At the DFT-r2SCAN level, ZrMnRuRh (F-43m) shows a Zr 4d orbital occupancy per atom of 2.9, a band center ε_4d − E_F of occupied Zr states of -2.84 eV, a Mn 3d orbital occupancy per atom of 5.5, a band center ε_3d − E_F of occupied Mn states of -2.76 eV, a Ru 4d orbital occupancy per atom of 7.6 and a band center ε_4d − E_F of occupied Ru states of -2.08 eV.

At the DFT-r2SCAN level, Ag2GaAl2 (R-3m) shows an Ag 4d orbital occupancy per atom of 9.8, a band center ε_4d − E_F of occupied Ag states of -5.38 eV, a Ga 4s orbital occupancy per atom of 1.1, a band center ε_4s − E_F of occupied Ga states of -5.86 eV, a Ga 4p orbital occupancy per atom of 2.0 and a band center ε_4p − E_F of occupied Ga states of -4.57 eV.

According to DFT-r2SCAN, Nb3HfMg2N6 (C2/m) has a Hf 5d orbital occupancy per atom of 2.3, a band center ε_5d − E_F of occupied Hf states of -4.76 eV, a Nb 4d orbital occupancy per atom of 3.4, a band center ε_4d − E_F of occupied Nb states of -3.97 eV, a N 2p orbital occupancy per atom of 4.3 and a band center ε_2p − E_F of occupied N states of -4.79 eV.

According to DFT-r2SCAN, Pt2MgYGe2 (P-3m1) has an Y 4d orbital occupancy per atom of 2.0, a band center ε_4d − E_F of occupied Y states of -2.84 eV, a Pt 5d orbital occupancy per atom of 9.1, a band center ε_5d − E_F of occupied Pt states of -3.81 eV, a Ge 4s orbital occupancy per atom of 1.5 and a band center ε_4s − E_F of occupied Ge states of -9.38 eV.

According to DFT-r2SCAN, TlH5P2O8 (C2/c) has a P 3p orbital occupancy per atom of 1.1, a band center ε_3p − E_VBM of occupied P states of -5.23 eV, an O 2p orbital occupancy per atom of 5.0 and a band center ε_2p − E_VBM of occupied O states of -2.87 eV.

According to DFT-r2SCAN, Sn2InCsF8 (P-1) has a Cs 5p orbital occupancy per atom of 5.9, a band center ε_5p − E_VBM of occupied Cs states of -6.49 eV, an In 5s orbital occupancy per atom of 0.4, a band center ε_5s − E_VBM of occupied In states of -6.40 eV, an In 5p orbital occupancy per atom of 0.6 and a band center ε_5p − E_VBM of occupied In states of -4.59 eV.

According to DFT-r2SCAN, Ti3GeN (Cmcm) has a Ti 3d orbital occupancy per atom of 2.8, a band center ε_3d − E_F of occupied Ti states of -2.11 eV, a Ge 4s orbital occupancy per atom of 1.4, a band center ε_4s − E_F of occupied Ge states of -9.38 eV, a Ge 4p orbital occupancy per atom of 3.2 and a band center ε_4p − E_F of occupied Ge states of -3.22 eV.

At the DFT-r2SCAN level, Ac2LiSbS6 (P21/c) shows a S 3p orbital occupancy per atom of 4.7 and a band center ε_3p − E_VBM of occupied S states of -1.63 eV.

At the r2SCAN+rVV10 level, InRbBr3 (P-3) shows a Rb 4p orbital occupancy per atom of 6.0, a band center ε_4p − E_VBM of occupied Rb states of -9.45 eV, an In 5s orbital occupancy per atom of 1.1, a band center ε_5s − E_VBM of occupied In states of -4.53 eV, an In 5p orbital occupancy per atom of 1.5 and a Br 4p orbital occupancy per atom of 5.5.

At the r2SCAN+rVV10 level, Ba3TeS2 (P-3m1) shows a Ba 5p orbital occupancy per atom of 6.0, a band center ε_5p − E_VBM of occupied Ba states of -12.37 eV, a Te 5s orbital occupancy per atom of 1.8, a band center ε_5s − E_VBM of occupied Te states of -9.13 eV, a Te 5p orbital occupancy per atom of 5.4 and a band center ε_5p − E_VBM of occupied Te states of -0.84 eV.

According to DFT-r2SCAN, CoFeP6 (C2/m) has a Fe 3d orbital occupancy per atom of 6.9, a band center ε_3d − E_F of occupied Fe states of -2.01 eV, a Co 3d orbital occupancy per atom of 7.9, a band center ε_3d − E_F of occupied Co states of -2.15 eV, a P 3p orbital occupancy per atom of 3.4 and a band center ε_3p − E_F of occupied P states of -4.10 eV.

At the r2SCAN+rVV10 level, Ba5Bi4 (Cmce) shows a Ba 5p orbital occupancy per atom of 6.0, a band center ε_5p − E_VBM of occupied Ba states of -13.91 eV, a Bi 6s orbital occupancy per atom of 1.8, a band center ε_6s − E_VBM of occupied Bi states of -10.00 eV, a Bi 6p orbital occupancy per atom of 4.7 and a band center ε_6p − E_VBM of occupied Bi states of -1.45 eV.

According to r2SCAN+U, Y3Fe5O12 (YIG) (Ia-3d) has an Y 4d orbital occupancy per atom of 1.1, a band center ε_4d − E_VBM of occupied Y states of -3.23 eV, a Fe 3d orbital occupancy per atom of 5.7, a band center ε_3d − E_VBM of occupied Fe states of -5.32 eV, an O 2p orbital occupancy per atom of 5.1 and a band center ε_2p − E_VBM of occupied O states of -2.66 eV.

According to r2SCAN+rVV10, SbAsTeSe2 (R3m) has a Te 5s orbital occupancy per atom of 1.9, a band center ε_5s − E_VBM of occupied Te states of -11.35 eV, a Te 5p orbital occupancy per atom of 4.0, a band center ε_5p − E_VBM of occupied Te states of -3.01 eV, a Se 4p orbital occupancy per atom of 4.4 and a band center ε_4p − E_VBM of occupied Se states of -3.10 eV.

At the DFT-r2SCAN level, In6Ti5Hf (Immm) shows an In 5p orbital occupancy per atom of 2.4 and a band center ε_5p − E_F of occupied In states of -3.26 eV.

At the DFT-r2SCAN level, Ir2TbSi2 (I4/mmm) shows a Tb 5d orbital occupancy per atom of 2.2, a band center ε_5d − E_F of occupied Tb states of -3.28 eV, an Ir 5d orbital occupancy per atom of 8.1, a band center ε_5d − E_F of occupied Ir states of -3.85 eV, a Si 3p orbital occupancy per atom of 2.8 and a band center ε_3p − E_F of occupied Si states of -4.67 eV.

According to DFT-r2SCAN, RuCoMg2La6 (Fm-3m) has a Ru 4d orbital occupancy per atom of 7.4 and a band center ε_4d − E_F of occupied Ru states of -2.73 eV.

According to DFT-r2SCAN, CuAgSn4 (C2/c) has a Sn 5p orbital occupancy per atom of 2.5 and a band center ε_5p − E_F of occupied Sn states of -3.29 eV.

According to DFT-r2SCAN, Zr6Ru5Zn (Immm) has a Zr 4d orbital occupancy per atom of 3.0, a band center ε_4d − E_F of occupied Zr states of -2.76 eV, a Ru 4d orbital occupancy per atom of 7.4, a band center ε_4d − E_F of occupied Ru states of -2.79 eV, a Zn 3d orbital occupancy per atom of 9.9 and a band center ε_3d − E_F of occupied Zn states of -7.66 eV.

At the DFT-r2SCAN level, Pd8TaTi2 (C2/m) shows a Ti 3d orbital occupancy per atom of 2.7, a band center ε_3d − E_F of occupied Ti states of -2.45 eV, a Ta 5d orbital occupancy per atom of 3.7, a band center ε_5d − E_F of occupied Ta states of -3.06 eV, a Pd 4d orbital occupancy per atom of 9.2 and a band center ε_4d − E_F of occupied Pd states of -3.44 eV.

At the DFT-r2SCAN level, BiAuNb (I4/mmm) shows a Bi 6p orbital occupancy per atom of 3.4 and a band center ε_6p − E_F of occupied Bi states of -3.25 eV.

According to DFT-r2SCAN, Sn12InMg6 (R-3) has a Sn 5p orbital occupancy per atom of 2.7 and a band center ε_5p − E_F of occupied Sn states of -3.03 eV.

At the DFT-r2SCAN level, InZr3N (R-3c) shows a Zr 4d orbital occupancy per atom of 2.9, a band center ε_4d − E_F of occupied Zr states of -2.34 eV, an In 5s orbital occupancy per atom of 1.1, a band center ε_5s − E_F of occupied In states of -6.69 eV, an In 5p orbital occupancy per atom of 2.5 and a band center ε_5p − E_F of occupied In states of -2.65 eV.

At the DFT-r2SCAN level, VHfGe (I4/mmm) shows a Ge 4p orbital occupancy per atom of 3.2 and a band center ε_4p − E_F of occupied Ge states of -3.24 eV.

According to r2SCAN+rVV10, AuAg4Br5 (R3m) has an Ag 4d orbital occupancy per atom of 9.9, a band center ε_4d − E_VBM of occupied Ag states of -2.80 eV, an Au 5d orbital occupancy per atom of 9.8, a band center ε_5d − E_VBM of occupied Au states of -2.65 eV, a Br 4p orbital occupancy per atom of 5.5 and a band center ε_4p − E_VBM of occupied Br states of -3.40 eV.

According to DFT-r2SCAN, CuLaP2 (Fmm2) has a La 5d orbital occupancy per atom of 2.1, a La 4f orbital occupancy per atom of 0.2, a band center ε_4f − E_F of occupied La states of -1.90 eV, a Cu 3d orbital occupancy per atom of 9.7, a band center ε_3d − E_F of occupied Cu states of -3.15 eV and a P 3p orbital occupancy per atom of 3.7.

According to DFT-r2SCAN, Pa9AcO20 (P-1) has a Pa 5f orbital occupancy per atom of 1.7, a band center ε_5f − E_F of occupied Pa states of -3.05 eV, an O 2p orbital occupancy per atom of 4.6 and a band center ε_2p − E_F of occupied O states of -5.98 eV.

According to DFT-r2SCAN, BaSn3Ge (Cm) has a Ge 4s orbital occupancy per atom of 1.6, a band center ε_4s − E_F of occupied Ge states of -8.27 eV, a Ge 4p orbital occupancy per atom of 2.8 and a band center ε_4p − E_F of occupied Ge states of -3.42 eV.

At the r2SCAN+rVV10 level, 3R-Ta2CS2 (R-3m) shows a Ta 5d orbital occupancy per atom of 3.8, a C 2p orbital occupancy per atom of 3.4, a band center ε_2p − E_F of occupied C states of -5.11 eV, a S 3p orbital occupancy per atom of 4.4 and a band center ε_3p − E_F of occupied S states of -3.71 eV.

At the DFT-r2SCAN level, SnGaSc (Cmcm) shows a Sn 5s orbital occupancy per atom of 1.4, a band center ε_5s − E_F of occupied Sn states of -7.34 eV, a Sn 5p orbital occupancy per atom of 2.8 and a band center ε_5p − E_F of occupied Sn states of -2.86 eV.

At the DFT-r2SCAN level, Pt2SrBa (Amm2) shows a Ba 5p orbital occupancy per atom of 6.0, a band center ε_5p − E_F of occupied Ba states of -13.09 eV, a Pt 5d orbital occupancy per atom of 9.5 and a band center ε_5d − E_F of occupied Pt states of -2.18 eV.

At the r2SCAN+rVV10 level, C14H14F3NO2 (P-1) shows a C 2p orbital occupancy per atom of 2.7, a band center ε_2p − E_VBM of occupied C states of -4.72 eV, a H 1s orbital occupancy per atom of 0.7, a band center ε_1s − E_VBM of occupied H states of -5.43 eV, an O 2p orbital occupancy per atom of 4.7 and a band center ε_2p − E_VBM of occupied O states of -3.74 eV.